First-principles data

We ran PET-OMat-S (machine-learned potential) on Nb3Mn5Co3Zn (P3m1) (+1.5% uniaxial strain along [0001]) and found that its volume is 13 Å³ per atom. When BaSrSc4O8 (P-31m) is calculated with r2SCAN, the volume is 17 Å³ per atom. We ran PET-MAD-S 1.6 (machine-learned potential) on SrTiH4 (R-3m) (at 4 GPa) and found that its volume is 10 Å³ per atom. We ran r2SCAN on FeSn4 (P4/mcc) (+1% biaxial strain in the (001) plane) (remark: doubtful) and found that its volume is 23 Å³ per atom. We ran HSE06+D3 on NS3F (Pc) and found that its volume is 21 Å³ per atom. When ZrTiB2 (P2_1/c) is calculated with r2SCAN, the volume is 12 Å³ per atom. When cubic magnesium germanide (+1% uniaxial strain along [001]) is calculated with SevenNet-0 (machine-learned potential), the volume is 22 Å³ per atom. When In4SeS (P-3m1) is calculated with r2SCAN+rVV10, the volume is 26 Å³ per atom. When WPt5 (P4/mmm) (at 4 GPa) is calculated with PET-OMat-S (machine-learned potential), the volume is 15 Å³ per atom. When Pb2NbTaO6 (P4/mmm) is calculated with r2SCAN-L, the volume is 13 Å³ per atom. We ran r2SCAN on Ga2NAs (R3m) (-0.8% biaxial strain in the (0001) plane) and found that its volume is 17 Å³ per atom. We ran SevenNet-0 (machine-learned potential) on NbMoAl6 (P4/mmm) (-4.5% uniaxial strain along [001]) and found that its volume is 15 Å³ per atom. When In3Ga2P5 (P4/mmm) is calculated with r2SCAN, the volume is 21 Å³ per atom. We ran optB88-vdW on CuGe4Se3Te2 (I4mm) (at 2 GPa) and found that its volume is 24 Å³ per atom. When MnFe3Co3Pt (Pmm2) (+2.4% biaxial strain in the (010) plane) is calculated with BEEF-vdW, the volume is 13 Å³ per atom. When NaLi3Au4Br8 (R-3m) (+1.2% biaxial strain in the (0001) plane) is calculated with vdW-DF2, the volume is 31 Å³ per atom.